Computed values

optB86b-vdW on r2SCAN geometries gives interstitial Li (Liᵢ) in tungsten mononitride [Pm-3m] (remark: not checked against measurements) a heat of solution of Li from bulk lithium of -1.87 eV.
transition-state theory on ωB97M-V//r2SCAN+rVV10 predicts that bis(ethylcyclopentadienyl)ruthenium adsorbed on a full inhibitor layer of (dimethylamino)trimethylsilane (bound by SiMe3(NMe2) + H* → SiC3H9* + C2H7N; 2.7 per nm²) on amorphous Al₂O₃ surface bearing 7.2 OH groups per nm² (slab cell with a surface area of 1.11 nm²) (remark: not checked against measurements; one patch of a glass that a learned potential made; the slab has a lower form; with estimated vibrations) has an Arrhenius parameter E_a of molecular desorption at 250 °C of 0.76 eV, a decadic logarithm of the molecular desorption rate constant in s⁻¹ at 150 °C of 9.1, a decadic logarithm of the molecular desorption rate constant in s⁻¹ at 250 °C of 10.9 and a decadic logarithm of the molecular desorption rate constant in s⁻¹ at 350 °C of 12.0.
r2SCAN ΔSCF on r2SCAN+rVV10 geometries gives an N atom (in N2; bonded to N) of reacted N2O (split into N2 (on Ta) and O (on Ta)) on clean, distorted cubic TaN(100) surface (adsorbate coverage of 0.65 per nm²) (remark: its lab check passed, but had no case like this; the thin slab distorts; the surface is metastable, as it has a lower form; the slab is probably too thin, so it may be 0.4 eV off; other products may be lower) a N 1s core-level binding energy (CLBE, Fermi-level reference, aligned to one measured peak) of 399.19 eV, a N 1s CLS relative to the substrate component of 0.77 eV, a ΔBE_initial(N 1s) vs. substrate peak of 1.35 eV and a core-hole screening contribution to the N 1s BE shift relative to the substrate signal of -0.58 eV.
r2SCAN ΔSCF on r2SCAN+rVV10 geometries gives an F atom (bonded to Mo) of intact adsorbed MoF6 on bare Ru(0001) (coverage 0.99 per nm²) (remark: not checked against measurements; at best metastable, as a reacted form is lower) a F 1s BE shift (after adding the work function of the surface without adsorbates, reference: F attached to Mo in MoF₆ vapor) of -5.31 eV, an initial-state term of ΔE_B(F 1s) relative to F attached to Mo in MoF₆ gas, after adding the work function Φ of the adsorbate-free surface of -2.65 eV and a screening term in ΔE_B(F 1s) relative to Mo-bound F in MoF₆(g), with the adsorbate-free work function φ added to the Fermi-referenced E_B of -2.66 eV.
r2SCAN + SOC + Boltzmann transport with a constant mean free path predicts that D022 Pd₃Ta [I4/mmm] (relaxed using the r2SCAN functional) (remark: not checked against measurements) has an orbital contribution to the transverse MR ratio (3-axis avg., B·λ = 100 T·nm) of 0.26 %, an orbital contribution to the transverse MR ratio (3-axis avg., B·λ = 1000 T·nm) of 15 %, a longitudinal orbital MR (three-axis average, field × mean free path = 100 T nm) of 0.19 % and a longitudinal orbital MR (three-axis average, field × mean free path = 1000 T nm) of 13 %.
transition-state theory on PBE0-D3(BJ) predicts that the gas-phase reaction TaH(NMe2)4 → Ta(NMe2)3 + HNMe2 (remark: not checked against measurements; the saddle lies below the separated products) has a decadic logarithm of k∞ in s⁻¹ at a temperature of 200 °C of -8.5, a decadic logarithm of k∞ in s⁻¹ at a temperature of 300 °C of -4.6 and a decadic logarithm of k∞ in s⁻¹ at a temperature of 400 °C of -2.0.
ωB97M-V/SMD//B3LYP-D4 gives the first transition state in the aqueous cleavage of the Si-N bond of Si(NH2)3-NH2 (a cluster model of silicon nitride) by HF with HCl (3 further explicit waters, etchant at 1 mol/L, its parts already together, associative path; at this point: Si-F forms) a Wiberg bond order between the central Si and the leaving N of 0.86, an intrinsic atomic orbital partial charge on the central silicon atom of 1.79 e, an IAO charge on the leaving N of -1.05 e and a Wiberg bond order of the Si–F bond being formed of 0.13.
r2SCAN-D4//ωB97X-D3(BJ) predicts that the gas-phase dissociative ionization e⁻ + MnMe(CO)3 → MnMe(CO)2⁺ + CO + 2 e⁻ (remark: not checked against measurements; a ground state's spin is unsure) has a minimum energy thermochemically required for the reaction at 0 K of 8.64 eV.
DFT-r2SCAN gives Al_Ga+F near the a-SiO₂/a-InGaZnO₄ interface (model 2) (6.4 Å into the a-InGaZnO₄ from interface 1) (remark: one site in one model; includes a wider rearrangement of the stack; its depth differs with its charge; not checked against measurements) a binding energy E_b referenced to an isolated F atom, positive for a bound state, for the Fermi level at the valence band maximum of amorphous InGaZnO₄ of 2.75 eV.
r2SCAN+rVV10 predicts that Ir(100) slab, initially bare, with H surface coverage of 10.2 atoms per square nanometre (A = 1.18 nm² per surface cell) has a mean net atomic charge (Bader) before modification, surface Ir that gains 1 added H neighbours of -0.06 e, a mean net atomic charge (Bader) after modification, surface Ir with 1 added H neighbours of 0.05 e, a ⟨d(Ir–Ir)⟩ of the intact back bonds before modification for surface Ir bonded to 1 of the added H atoms of 2.673 Å and a mean Ir–Ir back-bond length after modification, intact back bonds of surface Ir bonded to 1 added H of 2.679 Å.
DFT-r2SCAN gives Mo migration by the vacancy mechanism in Rh [Fm-3m] (on Rh's site, paired with a vacancy of Rh) a Bader charge on Mo at the saddle point of 1.08 e, a Mo magnetic moment at the saddle point of 0.0 μ_B, a saddle-point relaxation volume of -1.2 Å³ and a d_min(Mo-Rh) at the TS of 2.43 Å.
DFT-HSE06 predicts that a Sb-for-Ti substitution (Sb_{Ti}) in rutile titanium(IV) oxide (using elemental reference phases for the atomic chemical potentials) (remark: a hybrid suits this metal reservoir poorly; not checked against measurements) has a formation energy (E_F = E_g/2) of 4.65 eV, a most stable charge state with the Fermi level at midgap of 1 e, a formation energy at the VBM for charge state +1 of 2.95 eV and a formation energy at the VBM for charge state 0 of 6.11 eV.